Computed values

- SnMg2GeP4 (I-4): GLLB-SC calculated offset of the lowest direct bandgap above the fundamental bandgap with the GLLB-SC functional 0.08 eV
- InBiTe (Pnma): GLLB-SC calculated offset of the lowest direct bandgap above the fundamental bandgap with the GLLB-SC functional 0.01 eV